Compound	Space group	Theory	Single-crystal elastic constant C11 [GPa]	Single-crystal elastic constant C12 [GPa]	Single-crystal elastic constant C13 [GPa]	Single-crystal elastic constant C22 [GPa]	Single-crystal elastic constant C23 [GPa]	Single-crystal elastic constant C33 [GPa]
CaSnN2	Pna2_1	DFT (r2SCAN)	138	116	64.5	175	98.7	119